Simulation summary

[r²SCAN+rVV10 with HSE06 band edges] wurtzite InSb in P63mc, Te on Sb's site: trap level E_t − E_v (0/+) = 0.37 eV, trap depth E_c − E_t (0/+) = 0.00 eV [measured: InSb (F-43m): defect level below the conduction band = 0.6 meV (for Te, shallow donor), defect level below the conduction band = 1 meV (for Te, shallow donor, approximate)]
[DD-RSH-CAM] Cd4 Se1 Te3 in R3m, F-for-Se substitution (F_{Se}) (remark: further charges may be stable): trap level E_t − E_v (-/+) = 1.51 eV, trap depth E_c − E_t (-/+) = 0.07 eV